DFT results

Compound & Symmetry & System & Method & Remark & Result \\
\hline
wurtzite zinc(II) oxide & - & N$_\text{O}$, spin state with total moment 2 μB for defect charge +3 and 1 μB for defect charge +2 & HSE06 hybrid DFT & one charge is never the lowest (negative U); such barriers missed their lab check, and real ones can be far lower & Marcus barrier for electron capture in charge state +3 0.06 eV; ΔE$_b$ for hole capture, q = +2 (classical, from potential energy curves along the configuration coordinate) 0.05 eV; non-radiative hole-capture barrier by Marcus theory, starting from charge state +2 0.06 eV \\
subsurface interstitial N under the Ir(111) surface & - & 1.7 N atoms/nm², most stable site up to 2.15 Å deep & r2SCAN+rVV10 on rescaled rev-vdW-DF2 geometries & the same calculation in rev-vdW-DF2 missed its lab check on pure metals & nitrogen absorption energy (gas reference: NH$_3$ minus 3/2 H$_2$, negative for exothermic uptake) 2.68 eV; ΔE relative to on-surface N 1.99 eV \\
Se–Bi pair (neutral atoms, isolated) & - & lowest electronic state found, unrestricted calculation & scalar-relativistic r2SCAN & - & S² expectation value at an internuclear distance of 0.8 Å 0.78; S² expectation value at an internuclear distance of 0.9 Å 0.77; S² expectation value at an internuclear distance of 1 Å 0.76; S² expectation value at an internuclear distance of 1.1 Å 0.76; S² expectation value at an internuclear distance of 1.2 Å 0.76; S² expectation value at an internuclear distance of 1.3 Å 0.76 \\
ruthenium monoaluminide & Pm$\bar{3}$m, no. 221 & unsupported 0.63-nm-thick nanosheet with (110) faces, made, slab of 3 atomic layers, ordered H adlayer (7.9 atoms/nm²) on the top surface & r2SCAN meta-GGA & not checked against measurements; magnetic here, unlike the bulk, perhaps spuriously & energy of adsorption per hydrogen atom from 1/2 H$_2$, negative when bound, neglecting zero-point vibrations -0.79 eV \\
LaCl$_3$ (10$\bar{1}$0) surface & - & reaction La(acac)2* + Cl* + Hacac(g) → La(acac)3* + HCl(g) at a top La atom (originally bonded to 8 Cl), 1.96 nm² supercell & ωB97M-V//r2SCAN+rVV10 & not checked against measurements & ΔE$_{rxn}$ for the ligand-uptake step 0.09 eV \\
interstitial Sr in amorphous Si$_3$N$_4$ & - & total charge 0, sample mean over the set of cells & r2SCAN meta-GGA & a learned potential made the glass; the guest binds to a flaw of the glass in some cells & Q$_{Bader}$(Sr) at the initial minimum of the migration path 1.58 e; total magnetisation at the starting point of the migration path 0 Bohr magnetons; nearest-neighbor distance of Sr in the initial state of migration 2.46 Å; strain energy of the glass in the initial state of migration 4.96 eV \\
a-SiO$_2$ with an OH site density of 4.1 sites/nm² & - & reaction O-H* + MoCp2H2 → O-MoH(C5H5)2* + H2 (MoCp2H2 = bis(cyclopentadienyl)dihydridomolybdenum), surface cell area 1.45 nm² & r2SCAN+rVV10 & one patch of a glass that a learned potential made; the reference surface relaxed to a lower form; the slab has a lower form; the surface rearranged as it relaxed & H-H separation at the saddle point (bond formed in the reaction) 0.76 Å; Mo–O separation at the saddle point for the bond that forms 2.92 Å; d$_{TS}$(O–H) of the bond cleaved in the reaction 2.14 Å; d$_{TS}$(Mo–H) of the bond cleaved in the reaction 2.48 Å; lower bound on the saddle-point imaginary frequency 393 1/cm; zero-point correction to the TS energy referenced to the separated reactants -0.06 eV \\
aqueous conversion of [Zn(C2H4N4)(H2O)5]²⁺ (octahedral, singlet, ligand bound by 1 ring N, protonated at ring N) to [Zn(C2H4N4)(H2O)4]²⁺ (trigonal bipyramidal, singlet, ligand bound by 1 ring N, protonated at ring N) & - & balanced by liquid water; ligand, in any protonation state: 3-amino-1,2,4-triazole & PBE0-D3(BJ)/SMD//B3LYP-D4 with no outer waters & not checked against measurements & standard Gibbs free energy change at 25 °C 5.1 kJ mol⁻¹ \\
Mo(110) surface with a 1/2 ML (2×1) oxygen overlayer in threefold sites & - & surface Mo atom (bonded to 2 O and 10 Mo, and to S of the adsorbate; 1.0 Å below the adsorbate-free surface's top heavy atom) beside intact adsorbed EtSH, areal coverage of 0.89 per square nanometer & RPBE ΔSCF on r2SCAN+rVV10 geometries & its lab check passed, but had no case like this; at best metastable, as a reacted form is lower & binding energy of the Mo 3d5/2 photoemission line (zero at the Fermi level, calibrated using one measured line) 228.30 eV; Mo 3d5/2 chemical shift referenced to the substrate's own Mo 3d5/2 line 0.40 eV \\
parallel-plate capacitor of wurtzite-type AlN(0001) with both Ta(111) plates grounded & - & 8 cation planes thick, bcc Ta strained to fit the film, abrupt single-domain model, at the interface that the polarization points toward & r2SCAN+rVV10 & not checked against measurements; an electrode reconstructed; the film reconstructed here & areal density of contacts between nitrogen in the film and tantalum in the electrode 5.1 per nm²; shortest distance from a film nitrogen atom to an electrode tantalum atom 2.51 Å; mean contact distance between the film's nitrogen and the electrode's tantalum atoms 2.53 Å; areal density of contacts between aluminum in the film and tantalum in the electrode 25.7 per nm²; shortest distance from a film aluminum atom to an electrode tantalum atom 2.63 Å; mean contact distance between the film's aluminum and the electrode's tantalum atoms 2.88 Å \\
scandium aluminum nitride (ScAl$_7$N$_8$) & Cm, no. 8 & Ni$_\text{Al}$, ordered alloy, Wyckoff position 2a, coordinated by 4 N at an average distance of 1.91 Å & r2SCAN meta-GGA & this charge state isn't settled & Ni–N nearest-neighbour bond length for charge +2 1.81 Å; magnitude of the Ni displacement from its lattice site for defect charge +2 0.08 Å; Ni–N nearest-neighbour bond length for charge +1 1.88 Å; magnitude of the Ni displacement from its lattice site for defect charge +1 0.10 Å \\
hafnium cobalt arsenide (HfCoAs) & Pnma, no. 62 & r2SCAN-relaxed structure, b < a < c & r2SCAN + Boltzmann transport with a constant relaxation time & this method missed its lab check on Hall coefficients for a constant mean free path; its Fermi surface is small, so slight doping could change this greatly & ordinary R$_H$ at 295 K (H ∥ a, low-field limit, negative if electron-like) -288 ×10⁻¹⁰ m³/C; weak-field ordinary Hall coefficient at 295 K with the magnetic field along the b axis -14.8 ×10⁻¹⁰ m³/C; R$_H$ (ordinary, B → 0, B ∥ c, T = 295 K, negative if electron-like) 190 ×10⁻¹⁰ m³/C; direction-averaged initial slope dρ_H/dB of the ordinary Hall resistivity at 295 K (negative if electron-like) -37.4 ×10⁻¹⁰ m³/C \\
gaseous Ga(hfac) & - & name: (hexafluoroacetylacetonato)gallium & ωB97M-V//ωB97X-D3(BJ) & not checked against measurements & ionisation energy (vertical) 9.93 eV; adiabatic ionization energy 9.15 eV; VEA 1.20 eV; EA_adiab 1.78 eV; vertical detachment energy of the anion 2.32 eV \\
zinc blende SiGe & F$\bar{4}$3m, no. 216 & H$_\text{i}$–B$_\text{Ge}$ center, ordered alloy, lowest-energy configuration for each charge state & HSE06 hybrid DFT & the pair may not be bound; not checked against measurements & ΔV$_{rel}$ (q = -2, E$_F$ = E$_V$) -19.8 Å^3; relaxation volume for q = -2, E$_F$ at the CBM -14.2 Å^3; lowest (most negative or least positive) strain derivative of the formation energy among defect orientations, (001) biaxial tension, charge state -2, Fermi level at the valence band maximum 122 meV/%; biaxial strain coefficient of the defect formation energy ((001) plane, tensile positive), highest value over all orientations, charge state -2, Fermi energy at the valence-band edge 143 meV/%; dE_f/dε for uniaxial stress ∥ [110] (ε > 0 in tension, q = -2, E$_F$ = E$_{VBM}$, min. over orientations) 56 meV/%; max ∂E$_{form}$/∂ε for [110] uniaxial stress, tension positive, maximum taken over orientations, charge state q = -2, ε$_F$ = VBM 70 meV/% \\
diamond cubic elemental silicon & Fd$\bar{3}$m, no. 227 & Y$_\text{Si}$, most stable geometry for each charge state & r2SCAN meta-GGA & - & ΔV$_{rel}$ (q = -1, E$_F$ = E$_V$) 9.4 Å^3; relaxation volume for q = -1, E$_F$ at the CBM 12.2 Å^3; change in formation energy per unit tensile biaxial strain in the (001) plane for charge state -1 with the Fermi level at the valence band maximum -72 meV/%; dE_f/dε for uniaxial stress ∥ [110] (ε > 0 in tension, q = -1, E$_F$ = E$_{VBM}$, min. over orientations) -40 meV/%; max ∂E$_{form}$/∂ε for [110] uniaxial stress, tension positive, maximum taken over orientations, charge state q = -1, ε$_F$ = VBM -27 meV/% \\
Mg–Fe pair (neutral atoms, isolated) & - & lowest electronic state found, unrestricted calculation & scalar-relativistic r2SCAN & - & difference between the numbers of majority- and minority-spin electrons at 1 Å 2; difference between the numbers of majority- and minority-spin electrons at 1.1 Å 2; difference between the numbers of majority- and minority-spin electrons at 1.2 Å 2; difference between the numbers of majority- and minority-spin electrons at 1.3 Å 2; difference between the numbers of majority- and minority-spin electrons at 1.4 Å 2; difference between the numbers of majority- and minority-spin electrons at 1.5 Å 4 \\
gaseous CaI2⁻ & - & doublet, anion of: calcium diiodide & ωB97X-D3(BJ) & - & Hirshfeld charge of the calcium atom -0.01 e; Hirshfeld partial charge on each iodine atom -0.49 e; Ca Hirshfeld spin population 0.93; spin population (Hirshfeld) of each iodine atom 0.04 \\
gaseous LaF2 & - & name: lanthanum difluoride & ωB97M-V//ωB97X-D3(BJ) & - & proportion of La 6s character in the vertically ionised molecular orbital 67 %; proportion of La 5d character in the vertically ionised molecular orbital 21 %; weight of the vertical-ionisation hole orbital outside the span of the occupied free-atom shells 12 %; √⟨r²⟩ of the orbital emptied upon vertical ionization 2.3 Å \\
twin boundary in MoP (WC-type, twin plane (22$\bar{4}$1)) & - & - & PBEsol + Landauer transport & the same calculation in r2SCAN missed its lab check on pure metals' clean boundaries & AR 3.29 fΩ m²; 1 − T̄ (T̄ = mean electron transmission probability) 67.6 %; area-normalised Landauer conductance, G/A 0.2052 ×10¹⁵ S/m² \\
In-Zn-O in the amorphous phase (In:Zn at. ratio 1:1) & - & In atom (neighbours O at 2.11, 2.13, 2.18, 2.22, 2.25 and 2.33 Å; nearest metal Zn at 2.98 Å; 5.38 Å from the defect) at an O vacancy (charge +1; the missing O was bonded to 1 In and 2 Zn; nearest metals Zn at 1.7 Å, Zn at 1.9 Å, In at 2.4 Å, In at 3.4 Å and Zn at 3.6 Å) & r2SCAN meta-GGA & a learned potential made the glass; it may ionize in a larger cell; this form is never the stable one in HSE06 & s-like net spin within the atom's PAW radius 0.003 electrons; spin-up minus spin-down p occupancy of the atom's PAW sphere 0.002 electrons; on-site d spin population (PAW sphere) 0.001 electrons \\
electron-induced loss of a singly charged bromine cation from gas-phase OBr$_2$ leaving neutral BrO and 2 free electrons & - & - & B2GP-PLYP-D3(BJ)//ωB97X-D3(BJ) & not checked against measurements & thermochemical threshold at 0 K 12.99 eV \\
gas-phase abstraction Rh(C2H4)2(acac) + OH → Rh(CH3C(O)CHC(CH2)O)(C2H4)2 + H2O & - & acac: acetylacetonate & ωB97X-D3(BJ) & - & reaction entropy ΔS$_r$ (298 K, 1 bar) 7.5 J/(mol K); zero-point energy correction to the reaction enthalpy -1.3 kJ mol⁻¹ \\
perovskite cell of 8 BaTiO$_3$ units with 3 of its titanium atoms replaced by zirconium & - & one quasirandom arrangement, vanishing stress tensor, sp. gr. Cm & r2SCAN+rVV10 & not checked against measurements & normalised weight w_O at the valence band edge 0.99; Ti contribution to the conduction band minimum 0.79; Zr contribution to the conduction band minimum 0.11; O contribution to the conduction band minimum 0.08 \\
Al-doped rutile TiO$_2$ with 2 Al replacing Ti and 1 O vacancy per 8 formula units & - & lowest arrangement found, (101) film at 0% biaxial strain, space group Cm, the ideal rutile cell's axes, single domain at 0 K and fixed strain & DFT (PBEsol) & the same calculation in r2SCAN+rVV10 missed its lab check; undoped rutile TiO2 comes out much too soft & smallest eigenvalue of the static dielectric tensor 28.2; second-largest principal static dielectric constant 29.4; largest principal static dielectric constant 78.4 \\